Computed values

When carbon diffusion along the coincidence-site-lattice interface between copper (111) and titanium-terminated TiN(111) (commensurate 4:3 interface supercell, rotated 30°, TiN strained -2.4%/-2.4%) is calculated with PBEsol (remark: the same calculation in r2SCAN missed its lab check; an idealized interface), the relative stability of substitutional C (energy above the lowest-energy C state there) is 1.14 eV and the excess energy of C on an interstitial site over the most favorable C configuration there is 0.00 eV.
We ran r²SCAN on C diffusion along the Σ3 (110) twist grain boundary in bcc Mo (remark: this method missed its lab check) and found that its relative stability of substitutional C (energy above the lowest-energy C state there) is 1.95 eV and its excess energy of C on an interstitial site over the most favorable C configuration there is 0.00 eV.